Q: What does r2SCAN give for the (110) face of Cu₂C₃S₃ in P1̄ (outermost layer half a plane of Cu, subsurface S)?
A: The tensile surface stress averaged over directions is 0.7 N/m.

Task: estimate the r2SCAN+U+rVV10 result for MnMo2O8 in P-1.
Answer: calculated layer band gap 2.51 eV